{"compound": "tetragonal TiCrN", "space_group": "P4/nmm, no. 129", "system": "double counting: fixed, bands: r2scan, kelvin: 600", "method": "r2SCAN+DMFT at 600 K with a fixed double counting, paramagnetic", "band gap of the paramagnetic state from DMFT [eV]": 0.0, "m*/m_DFT from DMFT": 1.27, "γ per formula unit (DMFT) [mJ/(mol K²)]": 6.8, "largest persistent on-site moment along one axis in the paramagnetic DMFT solution [μ_B]": 0.26, "largest equal-time local moment along one axis in DMFT [μ_B]": 1.94}
{"compound": "AcCrGe3", "space_group": "P63/mmc", "system": "double counting: fixed, bands: r2scan, kelvin: 600", "method": "r2SCAN+DMFT at 600 K with a fixed double counting, paramagnetic", "band gap of the paramagnetic state from DMFT [eV]": 0.0, "largest persistent on-site moment along one axis in the paramagnetic DMFT solution [μ_B]": 2.51, "largest equal-time local moment along one axis in DMFT [μ_B]": 3.05}
{"compound": "tetragonal Nb4HfBa2O9", "space_group": "P4/mmm, no. 123", "system": "double counting: following, bands: r2scan, kelvin: 600", "method": "r2SCAN+DMFT at 600 K, paramagnetic", "band gap of the paramagnetic state from DMFT [eV]": 0.0, "m*/m_DFT from DMFT": 1.15, "γ per formula unit (DMFT) [mJ/(mol K²)]": 8.9, "largest persistent on-site moment along one axis in the paramagnetic DMFT solution [μ_B]": 0.13, "largest equal-time local moment along one axis in DMFT [μ_B]": 1.53}
{"compound": "monoclinic Pd2CoSr2Si", "space_group": "C2/m, no. 12", "system": "double counting: fixed, bands: pbesol, kelvin: 600", "method": "PBEsol+DMFT at 600 K with a fixed double counting, paramagnetic", "band gap of the paramagnetic state from DMFT [eV]": 0.0, "m*/m_DFT from DMFT": 2.59, "γ per formula unit (DMFT) [mJ/(mol K²)]": 48.1, "largest persistent on-site moment along one axis in the paramagnetic DMFT solution [μ_B]": 0.89, "largest equal-time local moment along one axis in DMFT [μ_B]": 1.48}
{"compound": "Li2MnN2", "space_group": "Ibam", "system": "double counting: fixed, bands: r2scan, kelvin: 600", "method": "r2SCAN+DMFT at 600 K with a fixed double counting, paramagnetic", "band gap of the paramagnetic state from DMFT [eV]": 0.0, "m*/m_DFT from DMFT": 1.32, "γ per formula unit (DMFT) [mJ/(mol K²)]": 5.8, "largest persistent on-site moment along one axis in the paramagnetic DMFT solution [μ_B]": 0.26, "largest equal-time local moment along one axis in DMFT [μ_B]": 1.80}
{"compound": "triclinic Cu2C3S3", "space_group": "P-1, no. 2", "method": "PBEsol+DMFT at 600 K with a fixed double counting, paramagnetic", "band gap of the paramagnetic state from DMFT [eV]": 0.0, "m*/m_DFT from DMFT": 1.00}
{"compound": "monoclinic AlMn2Nb2", "space_group": "C2/m, no. 12", "system": "double counting: fixed, bands: pbesol, kelvin: 600", "method": "PBEsol+DMFT at 600 K with a fixed double counting, paramagnetic", "band gap of the paramagnetic state from DMFT [eV]": 0.0, "m*/m_DFT from DMFT": 2.66, "γ per formula unit (DMFT) [mJ/(mol K²)]": 41.2, "largest persistent on-site moment along one axis in the paramagnetic DMFT solution [μ_B]": 1.71, "largest equal-time local moment along one axis in DMFT [μ_B]": 2.60}
{"compound": "tetragonal BeFe5B2", "space_group": "I4/mcm, no. 140", "system": "double counting: fixed, bands: r2scan, kelvin: 600", "method": "r2SCAN+DMFT at 600 K with a fixed double counting, paramagnetic", "band gap of the paramagnetic state from DMFT [eV]": 0.0, "largest persistent on-site moment along one axis in the paramagnetic DMFT solution [μ_B]": 0.97, "largest equal-time local moment along one axis in DMFT [μ_B]": 1.95}
{"compound": "tetragonal Al6Mn6NbSi8", "space_group": "I4/mmm, no. 139", "system": "u: 6.6, double counting: fixed, bands: pbesol, kelvin: 600", "method": "PBEsol+DMFT at 600 K with U = 6.6 eV and a fixed double counting, paramagnetic", "band gap of the paramagnetic state from DMFT [eV]": 0.0, "m*/m_DFT from DMFT": 1.23, "γ per formula unit (DMFT) [mJ/(mol K²)]": 5.2, "largest persistent on-site moment along one axis in the paramagnetic DMFT solution [μ_B]": 0.11, "largest equal-time local moment along one axis in DMFT [μ_B]": 1.77}
{"compound": "ZrTiMn4", "space_group": "R3m", "system": "double counting: fixed, bands: pbesol, kelvin: 600", "method": "PBEsol+DMFT at 600 K with a fixed double counting, paramagnetic", "band gap of the paramagnetic state from DMFT [eV]": 0.0, "m*/m_DFT from DMFT": 2.77, "γ per formula unit (DMFT) [mJ/(mol K²)]": 92.8, "largest persistent on-site moment along one axis in the paramagnetic DMFT solution [μ_B]": 1.55, "largest equal-time local moment along one axis in DMFT [μ_B]": 2.58}
{"compound": "hexagonal GaCr8Ge3C4", "space_group": "P-6m2, no. 187", "system": "double counting: fixed, bands: pbesol, kelvin: 600", "method": "PBEsol+DMFT at 600 K with a fixed double counting, paramagnetic", "band gap of the paramagnetic state from DMFT [eV]": 0.0, "m*/m_DFT from DMFT": 1.70, "γ per formula unit (DMFT) [mJ/(mol K²)]": 64.4, "largest persistent on-site moment along one axis in the paramagnetic DMFT solution [μ_B]": 0.77, "largest equal-time local moment along one axis in DMFT [μ_B]": 2.11}
{"compound": "B2 HfCo", "space_group": "Pm-3m", "system": "double counting: fixed, bands: pbesol, kelvin: 600", "method": "PBEsol+DMFT at 600 K with a fixed double counting, paramagnetic", "band gap of the paramagnetic state from DMFT [eV]": 0.0, "m*/m_DFT from DMFT": 1.73, "γ per formula unit (DMFT) [mJ/(mol K²)]": 8.7, "largest persistent on-site moment along one axis in the paramagnetic DMFT solution [μ_B]": 0.49, "largest equal-time local moment along one axis in DMFT [μ_B]": 1.49}
{"compound": "orthorhombic MnCr2Ti3Ge3", "space_group": "Amm2, no. 38", "system": "double counting: fixed, kelvin: 600", "method": "PBEsol+DMFT at 600 K with a fixed double counting, paramagnetic", "band gap of the paramagnetic state from DMFT [eV]": 0.0, "local magnetic moment at long times in dynamical mean-field theory [μ_B]": 2.20, "equal-time local moment from DMFT [μ_B]": 2.81}
{"compound": "cubic CdRuY4", "space_group": "F-43m, no. 216", "method": "r2SCAN+DMFT at 600 K with a fixed double counting, paramagnetic", "band gap of the paramagnetic state from DMFT [eV]": 0.0, "m*/m_DFT from DMFT": 1.00, "γ per formula unit (DMFT) [mJ/(mol K²)]": 9.8, "largest equal-time local moment along one axis in DMFT [μ_B]": 1.41, "largest persistent on-site moment along one axis in the paramagnetic DMFT solution [μ_B]": 0.00}
{"compound": "Ti6Fe7Zn5", "space_group": "R-3m", "system": "double counting: fixed, bands: r2scan, kelvin: 600", "method": "r2SCAN+DMFT at 600 K with a fixed double counting, paramagnetic", "band gap of the paramagnetic state from DMFT [eV]": 0.0, "largest persistent on-site moment along one axis in the paramagnetic DMFT solution [μ_B]": 0.76, "largest equal-time local moment along one axis in DMFT [μ_B]": 1.94}
{"compound": "TiCoPd2", "space_group": "P4/mmm", "system": "double counting: fixed, bands: pbesol, kelvin: 600", "method": "PBEsol+DMFT at 600 K with a fixed double counting, paramagnetic", "band gap of the paramagnetic state from DMFT [eV]": 0.0, "m*/m_DFT from DMFT": 1.82, "γ per formula unit (DMFT) [mJ/(mol K²)]": 22.0, "largest persistent on-site moment along one axis in the paramagnetic DMFT solution [μ_B]": 0.65, "largest equal-time local moment along one axis in DMFT [μ_B]": 1.61}
{"compound": "cubic ZnNi6Co", "space_group": "Fm-3m, no. 225", "system": "double counting: fixed, kelvin: 600", "method": "PBEsol+DMFT at 600 K with a fixed double counting, paramagnetic", "band gap of the paramagnetic state from DMFT [eV]": 0.0, "m*/m_DFT from DMFT": 2.10, "γ per formula unit (DMFT) [mJ/(mol K²)]": 95.6, "largest persistent on-site moment along one axis in the paramagnetic DMFT solution [μ_B]": 1.00, "largest equal-time local moment along one axis in DMFT [μ_B]": 1.67}
{"compound": "tetragonal MnMo3", "space_group": "P4/mmm, no. 123", "system": "double counting: fixed, bands: r2scan, kelvin: 600", "method": "r2SCAN+DMFT at 600 K with a fixed double counting, paramagnetic", "band gap of the paramagnetic state from DMFT [eV]": 0.0, "largest persistent on-site moment along one axis in the paramagnetic DMFT solution [μ_B]": 0.91, "largest equal-time local moment along one axis in DMFT [μ_B]": 2.15}
{"compound": "MgMnN2", "space_group": "Pnma", "system": "double counting: following, bands: r2scan, kelvin: 600", "method": "r2SCAN+DMFT at 600 K, paramagnetic", "band gap of the paramagnetic state from DMFT [eV]": 0.0, "local magnetic moment at long times in dynamical mean-field theory [μ_B]": 2.64, "equal-time local moment from DMFT [μ_B]": 3}
{"compound": "rhombohedral Fe3MnSi4", "space_group": "R3, no. 146", "system": "double counting: fixed, bands: pbesol, kelvin: 600", "method": "PBEsol+DMFT at 600 K with a fixed double counting, paramagnetic", "band gap of the paramagnetic state from DMFT [eV]": 0.0, "m*/m_DFT from DMFT": 1.67, "γ per formula unit (DMFT) [mJ/(mol K²)]": 32.2, "largest persistent on-site moment along one axis in the paramagnetic DMFT solution [μ_B]": 0.78, "largest equal-time local moment along one axis in DMFT [μ_B]": 1.99}
{"compound": "Ta6Mn23", "space_group": "Fm-3m", "system": "double counting: fixed, bands: pbesol, kelvin: 600", "method": "PBEsol+DMFT at 600 K with a fixed double counting, paramagnetic", "band gap of the paramagnetic state from DMFT [eV]": 0.0, "largest persistent on-site moment along one axis in the paramagnetic DMFT solution [μ_B]": 2.18, "largest equal-time local moment along one axis in DMFT [μ_B]": 2.87}
{"compound": "monoclinic Al13Fe9Ge2", "space_group": "C2/m, no. 12", "system": "u: 7.2, double counting: fixed, bands: r2scan, kelvin: 600", "method": "r2SCAN+DMFT at 600 K with U = 7.2 eV and a fixed double counting, paramagnetic", "band gap of the paramagnetic state from DMFT [eV]": 0.0, "m*/m_DFT from DMFT": 1.22, "γ per formula unit (DMFT) [mJ/(mol K²)]": 11.8}
{"compound": "Nb4MnFeGe", "space_group": "P2/m", "system": "double counting: fixed, bands: r2scan, kelvin: 600", "method": "r2SCAN+DMFT at 600 K with a fixed double counting, paramagnetic", "band gap of the paramagnetic state from DMFT [eV]": 0.0, "largest persistent on-site moment along one axis in the paramagnetic DMFT solution [μ_B]": 1.10, "largest equal-time local moment along one axis in DMFT [μ_B]": 2.28}
{"compound": "tetragonal HgCuNa4O3", "space_group": "P4/mmm, no. 123", "system": "double counting: following, bands: pbesol, kelvin: 600", "method": "PBEsol+DMFT at 600 K, paramagnetic", "band gap of the paramagnetic state from DMFT [eV]": 0.0, "m*/m_DFT from DMFT": 1.01, "γ per formula unit (DMFT) [mJ/(mol K²)]": 6.4, "largest persistent on-site moment along one axis in the paramagnetic DMFT solution [μ_B]": 0.03, "largest equal-time local moment along one axis in DMFT [μ_B]": 0.54}